Calculated properties

amorphous-phase LaAlO3, reaction Al-O + CH3OH → Al-OCH3 + H-O of one molecule with one Al-O bond, at one 1.81 Å bond picked as typical, with the attacked Al bonded to 4 O, and the leaving O to 2 Al and 2 La at angles of 94°, 97° and 158° to the bond, at the transition state by r2SCAN+rVV10 (remark: a learned potential made the glass; other bonds change too; the attacked bond doesn't fully break) => q_Bader(attacked Al) 2.47 e, Bader charge of the leaving oxygen -1.54 e, Bader charge on the O atom of the molecule -1.28 e, net Bader charge on the transferring H 0.63 e